## SnTi3 (Pm-3m), Cu substituting for Ti (Cu_Ti), site fraction 1/24
DFT (PBEsol) results
substitution energy: 0.37 eV

## ZrHf2Sc8 (P-1), Ti substituting for Sc (Ti_Sc) (next to 2 Hf, 9 Sc and 1 Zr), site fraction 1/24
hybrid DFT (HSE06) results
substitution energy: 0.24 eV

## MgRh3B (C2), Cd substituting for Mg, 1 in 6
DFT (PBEsol) results
substitution energy: 0.90 eV

## beta-magnesium molybdate (C2/m), W substituting for Mo (W_Mo) (site 2 of 2), site fraction 1/4
WC results
remark: doubtful: it includes the strain energy of another functional's geometry
substitution energy: -0.67 eV

## AlGaNAs (Cm), Pb substituting for Ga (Pb_Ga) (next to 3 N), site fraction 1/9
DFT (LDA) results
remark: doubtful: it includes the strain energy of another functional's geometry
substitution energy: 1.78 eV

## c-indium oxide, Cr substituting for In (Cr_In) (site 1 of 2), site fraction 1/16
DFT (r2SCAN) results
substitution energy: -1.12 eV

## rock-salt SnTe (Fm-3m), Ge substituting for Te, 1 in 16
r2SCAN+SOC results
remark: doubtful
substitution energy: 1.64 eV

## V8Nb3Zr (P3m1), Fe substituting for vanadium (Fe_V) (site 2 of 4), site fraction 1/24
hybrid DFT (HSE06) results
substitution energy: 0.17 eV